{"formula": "tetragonal Mo1 Si2", "sg": "I4/mmm, #139", "case": "(001) cleavage with B replacing Si atoms at the fracture plane, C11b structure with 2.44 B atoms per nm² (equivalently 1 per 4 2D primitive cells), neutral cell, separation between planes 1.33 Å apart, both cleavage faces terminated by Si", "xc": "r2SCAN", "rigid-body separation energy E_sep at a crack opening of 2.2 Å [J m⁻²]": 4.688, "ideal work of separation (rigid, fully separated) [J m⁻²]": 5.040}
{"formula": "Ru(EtCp)(dmpd) adsorbed on Ru(10-15) precovered with 1.2 (EtCp) per nm²", "case": "1.69 nm² cell, dmpd: 2,4-dimethylpentadienyl", "xc": "rev-vdW-DF2", "remark": "this method missed its lab check on clean surfaces", "binding energy to the surface (negative if bound) [eV]": -3.77, "shift in adsorption energy vs. the clean surface (positive if weaker) [eV]": 0.36}
{"formula": "a-InGaZnO (In:Ga:Zn = 2:3:1)", "case": "O atom (bonded to 2 In and 2 Ga; 3.03 Å from the defect) at interstitial H (charge -1; as a hydroxyl; nearest metals Ga at 2.3 Å, Ga at 2.3 Å, Ga at 2.7 Å, In at 2.8 Å and In at 2.9 Å)", "xc": "HSE06 on r2SCAN geometries", "remark": "such values missed their lab check; a learned potential made the glass; metals trap two of the electrons, and in HSE06 such forms are almost never as stable as charge +1", "oxygen-17 quadrupolar coupling C_Q [MHz]": -1.92}
{"formula": "electron-impact ion-pair formation from gas-phase Cr(CO)₅(NH₃) producing Cr(CO)₄(NH₃)⁻ and CO⁺", "xc": "PBE0-D3(BJ)//ωB97X-D3(BJ)", "remark": "not checked against measurements", "thermochemical reaction threshold ΔE(0 K) [eV]": 14.41}
{"formula": "hydroxylated (-111) surface of monoclinic HfO₂ with 2.3 terminal OH/nm² and 2.3 bridging OH/nm²", "case": "band of the O-H stretch of hydrogen-bonded OH bonded to two Hf (the higher in wavenumber of 2 such; one mode per cell) at the reacting site after the step O-H* + MoF6 → O-MoF5* + HF, cell area 1.3 nm²", "xc": "PBEsol", "remark": "such values missed their lab check in r2SCAN+rVV10; other bonds also changed, which the equation doesn't show; the product may have lower forms", "harmonic vibrational wavenumber ν̃ [cm-1]": 3495}
{"formula": "aqueous-phase scission of the germanium–silicon bond in GeH₂(SiH₃)-SiH₃ (a molecular model for SiGe) by the HF₂⁻ ion", "case": "without additional explicit water molecules, etchant 1 mol L⁻¹, direct path (no adduct)", "xc": "ωB97M-V/C-PCM//B3LYP-D4", "remark": "this method missed its lab check; with so few waters the separated reactants lie too high, so the etchant seems too reactive", "ΔG(separated reactants → reactant complex) at 25 °C [kJ mol⁻¹]": 25.3, "Gibbs energy of the transition state relative to the separated reactants (2 Ge-F bonds form, Ge-Si breaks and H transfer, 25 °C) [kJ/mol]": 142.7, "Gibbs free energy of the product complex relative to the separated reactants at 25 °C [kJ mol⁻¹]": 16.9}
{"formula": "H_i close to the Si(001)–Si₃N₄ boundary", "case": "host a-Si₃N₄, depth from interface 2: 1.5 Å, bonded neighbors: 1 N at q = +1, 1 Si at q = -1", "xc": "HSE06", "remark": "one site in one model; one charge is only metastable; the H stays a proton, with its electrons on the stack's own atoms; this method missed its lab check; includes rebonding", "unrelaxed charge transition level (0 → +1, initial-state geometry) with respect to the valence band top of Si [eV]": -0.07, "structural relaxation energy after vertical charging, q = 0 to q = +1 [eV]": 2.06, "total mass-weighted displacement, +1/0 [amu^½ Å]": 7.2}
{"formula": "H_i near the Si₃N₄/Al₀.₂₅Ga₀.₇₅N interface, both polar faces of Al₀.₂₅Ga₀.₇₅N", "case": "interface 2: Si₃N₄ on the (000-1) N-terminated face of Al₀.₂₅Ga₀.₇₅N, site 2.0 Å into the Al₀.₂₅Ga₀.₇₅N, bonded to 1 N at q = +1, to 3 Al at q = -1", "xc": "HISS", "remark": "one site in one model; one charge is only metastable; the same calculation in HSE06 missed its lab check", "defect transition level (+1/0) above E_V of Al₀.₂₅Ga₀.₇₅N [eV]": 5.09}
{"formula": "initially bare Ag(111), after adsorbing 13.9 N per nm²", "case": "0.86 nm² cell", "xc": "r2SCAN+rVV10", "remark": "a rebuilt layer, which a real surface needn't reach; from a provisional projection; the slab may be too thin", "ICOHP averaged over the bonds from added N to its Ag neighbours (6 bonded, one or more over 0.6 Å higher than the N) [eV]": -2.05, "average ICOBI-derived bond order between added N and its bonded Ag neighbors (6 in all, at least one more than 0.6 Å above it)": 0.29}
{"formula": "cubic Al8 As7 Sb1", "sg": "F-43m, #216", "case": "Mg interstitial defect (Mgᵢ), ordered compound, μ_i set to the pure elements", "xc": "rev-vdW-DF2 with HSE06 band edges", "remark": "a lower state may be missing; not checked against measurements", "ΔH_f (E_F = E_VBM + E_g/2) [eV]": 1.08, "defect charge state q (E_F at midgap) [e]": 2}
{"formula": "Ga1 N1", "case": "Sc-As pair (ScGa–AsN), charge +2, spin 1, about Cs symmetry, nucleus: Ga with 4 N at 1.92 to 1.97 Å, 5.01 Å from the atom with the most spin, mean of 2 alike", "xc": "PBEsol on HSE06 geometries", "C_Q(⁶⁹Ga) [MHz]": 10.9, "∫(ρ↑ − ρ↓) dV over the atom's Voronoi cell [electrons]": 0.007}
{"formula": "a-InGaZnO (In:Ga:Zn = 10:1:1)", "case": "O atom (neighbours In at 2.07 Å (which has 6 O), In at 2.08 Å (6 O), In at 2.09 Å (6 O)), no defects, quench #6, broadening = 1 eV, energy calibrated to expt. ZnO peak", "xc": "r2SCAN with a full core hole", "remark": "not checked against measurements; a learned potential made the glass", "oxygen K-edge photoabsorption cross section at peak 1 of 2 [Mb]": 1.12, "O K-edge absorption cross section at the 2nd of 2 peaks [Mb]": 0.89}
{"formula": "O vacancy with added OH near the interface of nitrided SiO2 on the polar faces of 4H-SiC", "case": "depth 0.9 Å in the nitrided amorphous SiO₂ from interface 1 with the Si-face (0001) 4H-SiC", "xc": "HSE06", "remark": "one site in one model", "integrated spin density in charge state -1 [μB]": 0.00}
{"formula": "perovskite KTaO3", "case": "(111) film at -2% biaxial strain, space group R-3m", "xc": "r2SCAN+rVV10", "remark": "not checked against measurements", "mean bond distance around K [angstrom]": 2.791, "shortest K bond length [angstrom]": 2.759, "effective coordination number (ECN) of potassium": 11.9, "largest deviation of K from its ideal lattice site [angstrom]": 0.00, "mean bond distance around Ta [angstrom]": 1.976, "shortest Ta bond length [angstrom]": 1.976}
{"formula": "amorphous SiO₂ with 1.4 × 10¹⁴ free OH groups/cm²", "case": "etch step (*O)2SiF2 + HCl(g) → (*O)SiClF2 + *OH (HCl breaking the Si-O back bond; once the site has reacted with 1 HF), reacting Si: initial d(Si-F) = 1.58, 1.58 Å, d(Si-O) = 1.59, 1.61 Å, 1.59 Å bond broken, 1.45 nm² supercell", "xc": "r2SCAN+rVV10", "remark": "not checked against measurements; one patch of a glass that a learned potential made; one site of one small amorphous model; the surface is metastable, as it has a lower form", "reactant adsorption energy (negative if bound) [eV]": -0.39, "energy of reaction (infinitely separated reactants to product) [eV]": 0.21, "relative energy of the product at the best site found (separated reactants as zero) [eV]": -0.32}
{"formula": "Ga1 P1", "case": "Ru-on-Ga substitution (RuGa), most stable configuration of each charge state", "xc": "DD-r2SCAN", "remark": "the spin is unsure; not checked against measurements", "lowest principal value of the elastic dipole tensor for q = -1, E_F = E_VBM (positive = expansive) [eV]": -6.2, "median eigenvalue of P_ij for q = -1 and E_F = E_v (positive = lattice expansion) [eV]": 0.4, "maximum eigenvalue of the elastic dipole tensor P_ij for q = -1 and E_F = E_VBM (positive = expansive) [eV]": 0.4}